Simulation summary

OsAl (No. 221), free-standing (100) nanofilm (thickness 0.45 nm), 3 atomic layers, symmetric Al termination; r2SCAN (remark: this method missed its lab check on elements' work functions; the relaxation wasn't fully converged; magnetic here, unlike the bulk, perhaps spuriously); workfunction ϕ: 3.81 eV
adlayer of CH3O on the Al-terminated (10-11) surface of Ni2Al3, surface cell area 1.21 nm²; rev-vdW-DF2 (remark: the surface itself rearranges; at best metastable in rev-vdW-DF2; may be far too high, as forms that rebuild the surface were set aside); Φ(θ = 13.2 nm⁻²): 2.25 eV; average Bader charge per adsorbate at a coverage of 13.2 nm⁻²: -0.91 e
an adlayer of CN on Al-terminated NiAl(100), 1.0 nm² cell; rev-vdW-DF2; Φ(θ = 9.0 nm⁻²): 7.78 eV; average Bader charge per adsorbate at a coverage of 9.0 nm⁻²: -0.89 e
titanium disilicide (No. 70), free-standing (111) nanofilm (thickness 0.87 nm), a < b < c setting, 14 atomic layers, Si-terminated on both faces with the cut 0.28 Å above the next Si layer, ordered H adlayer of 4.4 atoms/nm² on the top face; RPBE on rescaled r²SCAN geometries (remark: this method missed its lab check on elements' work functions); average work function of the top and bottom surfaces: 4.68 eV
initially bare Mo(211), after adsorbing 8.3 S per nm², 0.97 nm² cell; RPBE//r²SCAN+rVV10 (remark: a rebuilt layer, which a real surface needn't reach; r2SCAN+rVV10 missed its lab check on level shifts; r2SCAN+rVV10's magnetism here may be an artefact); electronic work function: 4.78 eV; ΔΦ relative to the unmodified surface: 0.85 eV
purple gold (No. 225), freestanding 1.07-nm-diameter nanowire oriented along the [110] direction, Al14Au7 per period, 21 atoms in total; RPBE on rescaled r²SCAN geometries (remark: this method missed its lab check on elements' work functions; partly reconstructed from the ideal cut); workfunction ϕ: 4.12 eV
F-covered Rh(100) at a coverage of 20.9 F atoms/nm², starting from the clean surface, 1.15 nm² surface cell; r²SCAN+rVV10 (remark: a rebuilt layer, which a real surface needn't reach; its electronic state is in doubt; r2SCAN+rVV10's magnetism here may be an artefact; this method missed its lab check on level shifts); electronic work function: 8.58 eV; ΔΦ relative to the unmodified surface: 3.38 eV